Simulation summary

Ba6Fe8S15 (No. 87)
functional: r²SCAN
heat of formation: -1.4 eV atom⁻¹

YSiO (No. 166)
functional: r²SCAN
heat of formation: -2.4 eV atom⁻¹

CuCoP2O7 (P1)
functional: r2SCAN+U
heat of formation: -2.0 eV atom⁻¹

Mg2TeS (I-42d)
functional: r2SCAN+rVV10
heat of formation: -1.3 eV atom⁻¹

BiPdTeO6 (P-31c)
functional: r²SCAN
heat of formation: -1.0 eV atom⁻¹

K2NaFeF6 (No. 225)
functional: r2SCAN+U
heat of formation: -3.0 eV atom⁻¹

CuSbF7 (No. 74)
functional: r²SCAN
heat of formation: -2.3 eV atom⁻¹

Ba3CaIr2O9 (No. 164)
functional: r²SCAN
heat of formation: -2.2 eV atom⁻¹

Hf4BN3 (No. 221)
functional: r²SCAN
heat of formation: -1.7 eV atom⁻¹

BaCu3InS4 (No. 40)
functional: r²SCAN
heat of formation: -0.9 eV atom⁻¹

NH4BePO4 (No. 33)
functional: r²SCAN
heat of formation: -1.7 eV atom⁻¹

MgSnAsP (Cc)
functional: r2SCAN+rVV10
heat of formation: -0.4 eV atom⁻¹